Compound & Symmetry & System & Functional & Remark & Result \\
\hline
monoclinic YAl3N4 & Cm & Ar interstitial (Ar_i), atomically ordered alloy & DD-RSH-CAM & the guest may have taken a host atom's site; this charge state isn't settled & shortest Ar–Al bond length, q = +3 2.75 Å; shortest Ar–Al bond length, q = -2 2.55 Å \\
bare TiN(100) & - & ordered monolayer of the phosphonic acid C6H2F5O3P (R-PO(OH)2 → RPO3H* + ½ H2, R = pentafluorophenyl), 3.2 molecules per nm², 2 per cell & optB88-vdW on rev-vdW-DF2 geometries & not checked against measurements & ΔE_rxn per molecule (vs uncoated surface + gas, negative if favourable) -3.83 eV \\
CH3 adsorbed on Rh(211) with a precoverage of 2.8 CH2CHCH2 nm⁻² & - & surface cell area 1.07 nm² & RPBE//rev-vdW-DF2 & the same calculation in rev-vdW-DF2 missed its lab check on clean surfaces & adsorption energy E_ads (negative = bound) -1.14 eV; ΔE_ads relative to the clean surface (positive = weaker adsorption) 0.74 eV \\
bare β-Ga2O3(010) & - & ordered monolayer of the amine C6H7N (R-NH2 → RNH2*, R = phenyl), 2.91 molecules/nm², 2 per cell & optB88-vdW on rev-vdW-DF2 geometries & this kind of calculation missed its lab check; such changes were mostly too negative & ΔWF upon coating (vacuum-level offset, band bending not included) -1.49 eV \\
fluorinated monoclinic HfO2(-111), with 18.3 F per nm² & - & one impact of a neutral 50 eV Ne atom, incident along the normal, aimed at a point 0.1 Å from the highest Hf atom, on a line that passes 0.54 Å from F 1.8 Å above the top and 0.10 Å from Hf at the top, slab at 0 K, depths below the host's highest atom, negative above it & r2SCAN molecular dynamics & one trajectory, not a mean & slab kinetic energy at 26 fs 20.92 eV; slab kinetic energy at 46.9 fs 19.15 eV; slab kinetic energy at 66.9 fs 18.85 eV; slab kinetic energy at 80.2 fs 16.58 eV; slab kinetic energy at 100 fs 11.96 eV; slab kinetic energy at 141 fs 11.60 eV \\
cubic aluminum (Al) & Fm-3m & Co_Al-N_i pair, 108-site supercell, pair separation 4.30 Å, 1 common host neighbor, N coordinated by 4 Al & r²SCAN & - & relaxation volume change ΔV_rel on pairing 1.3 Å^3; maximum host-atom displacement 0.20 Å; Bader charge on Co -1.23 e; closest Co-Al contact 2.64 Å; displacement of Co from the ideal lattice site 0.02 Å; Bader charge on N -2.46 e \\
single Cs atom on freestanding GaS monolayer with one S vacancy in the top S layer & - & - & HSE06+rVV10 on r2SCAN+rVV10 geometries & the same calculation in r2SCAN+rVV10 missed its lab check & E_sheet + E_free atom − E_sheet+atom at the most stable site 2.47 eV; energy at the penetration transition state, referenced to the free atom 2.71 eV; ΔE_min (ref. adatom on pristine sheet) -1.02 eV; transition-state energy of through-layer migration, adatom on the pristine layer as reference 4.16 eV \\
amorphous In-Zn oxide (In:Zn = 1:3) & - & O atom (bonded to 2 In and 2 Zn; to 1 In and 2 Zn without the defect; 3.76 Å from the defect) at an O vacancy (charge 0; the missing O was bonded to 4 Zn; nearest metals Zn at 1.2 Å, Zn at 1.5 Å, Zn at 2.6 Å, Zn at 3.0 Å and Zn at 3.0 Å) & LAK on r2SCAN geometries & such values missed their lab check; a learned potential made the glass; it may ionize in a larger cell; includes a lasting rearrangement of the glass & C_Q (e²qQ/h) of ¹⁷O -0.89 MHz \\
amorphous indium gallium zinc oxide with an atomic ratio of In:Ga:Zn = 3:1:1 & - & In atom (bonded to 6 O; 3.45 Å from the defect) at interstitial H (charge -1; as a hydroxyl; nearest metals Ga at 2.5 Å, In at 2.7 Å, Ga at 2.7 Å, In at 2.9 Å and Ga at 3.1 Å) & r²SCAN & not checked against measurements; a learned potential made the glass; it may ionize in a larger cell; metals trap two of the electrons, and in HSE06 such forms are almost never as stable as charge +1; includes a lasting rearrangement of the glass; without the cell's charged background, about 0.2 eV higher per unit of positive charge; with the core hole its sign may differ & In 1s BE shift (initial state only) vs. mean In BE of the defect-free film 0.20 eV; initial-state indium 1s core-electron binding energy minus that of the same atom without the defect 0.30 eV \\
trigonal ditantalum nitride (Ta2N) & P-31m & P bound to the N vacancy, energetically most favorable N site, P adjacent to 6 Ta & r2SCAN+rVV10 on rescaled r2SCAN geometries & not checked against measurements; the lowest interstitial has a host atom off its site, which may take a high barrier to reach; in the undisturbed crystal it would dissolve less, bind to vacancies more strongly and perhaps move faster & ZPE-uncorrected E_bind(P_i–vacancy) with attraction taken as positive 2.36 eV; Eb(P–vacancy) for interstitial P (positive = bound, incl. r²SCAN ZPE) 2.36 eV \\
F-for-O substitution in amorphous Ga-Zn oxide with 2 Ga to every 1 Zn & - & O site with bonds to Ga (1.83, 1.84 Å) and Zn (2.02 Å) before defect formation, εF at the CBM, μ = ½E(F2) and ½E(O2) & DD-PBE0 & a learned potential made the glass; not checked against measurements; one site in one model & E_f (q = +1) 0.44 eV; E_f (q = -1) 0.58 eV \\
pristine tantalum (110) substrate & - & Hf atom (in Cl3Hf; bonded to 3 Cl, and to 3 Ta of the surface) of the adsorbed product of the step HfCl4 → HfCl3* + Cl*, adsorbate coverage of 0.81 per nm² & RPBE ΔSCF on r2SCAN+rVV10 geometries & its lab check passed, but had no case like this; its calibration, in a metal, may not carry over; the product may have lower forms; less sure for a transition metal in a compound & EB(Hf 4f7/2) (EF = 0, calibrated to one experimental line) 15.01 eV \\